Calculated properties

At the PBEsol (partly with r2SCAN force constants) + T-matrix and Boltzmann transport level, a Gd-for-Al substitution in 2H-aluminium nitride (neutral, defect concentration 1 × 10²⁰ cm⁻³) (remark: the same calculation in r2SCAN missed its lab check) shows an average phonon-defect scattering rate at 2 THz due to force-constant changes only of 1.0 ns⁻¹, an average phonon-defect scattering rate at 3 THz due to force-constant changes only of 7.3 ns⁻¹, an average phonon-defect scattering rate at 4 THz due to force-constant changes only of 42 ns⁻¹, an average phonon-defect scattering rate at 6 THz due to force-constant changes only of 170 ns⁻¹, an average phonon-defect scattering rate at 8 THz due to force-constant changes only of 82 ns⁻¹ and an average phonon-defect scattering rate at 12 THz due to force-constant changes only of 24 ns⁻¹.

At the CCSD(T)//ωB97X-D3(BJ) level, gaseous Sn(OtBu) (name: (tert-butoxo)tin) (remark: not checked against measurements) shows a vertical ionization energy of 6.46 eV, an adiabatic IE of 6.22 eV, a vertical electron affinity EA_v of 0.79 eV, an adiabatic electron affinity of 0.95 eV and an anion VDE of 1.02 eV.